First-principles data

formula, functional, transition-state B–Cl bond length for the bond being broken [Å], "transition-state imaginary-mode wavenumber with immobile slab atoms, sign dropped [cm^-1]", net atomic Bader charges summed over the adsorbate in the transition state [e], E_ZPE(TS) − E_ZPE(IS) [eV]
BH₂Cl(a) → BH₂(a) + Cl(a) on the Co(0001) facet, rev-vdW-DF2, 2.08, 110, -0.53, -0.02
BCl₂(a) → BCl(a) + Cl(a) on the Mo(110) facet, rev-vdW-DF2, 2.18, 156, -0.95, -0.02
BCl* → B* + Cl* on Ru(0001), rev-vdW-DF2, 2.20, 151, -0.26, -0.01
the reaction BHCl2* → BHCl* + Cl* on Ni(111), rev-vdW-DF2, 2.08, 116, -0.45, -0.02